Simulation summary

Task: estimate the r²SCAN+rVV10 result for the reaction O-Hf(C5H5)(NMe2)2* + H2O → O-Hf(C5H5)(NMe2)(OH)* + HNMe2 (co-reactant's ligand exchange; following O-H* + HfCp(NMe2)3 → O-Hf(C5H5)(NMe2)2* + HNMe2; the grafted Hf is bonded to two O of the surface) on amorphous InGaZnO4 with a surface OH concentration of 6.9 per nm² (A = 1.16 nm² per surface cell) (remark: not checked against measurements; one patch of a glass that a learned potential made).
Answer: adsorption energy before reaction (negative if bound) -0.99 eV, E_rxn (separated products vs. separated reactants) 0.50 eV, reaction energy ΔE, separated reactants → separated products, at the most favorable site found -0.53 eV, reaction energy from separated reactants to adsorbed products, before desorption -1.32 eV and energy needed to release the adsorbed product into the gas phase 1.81 eV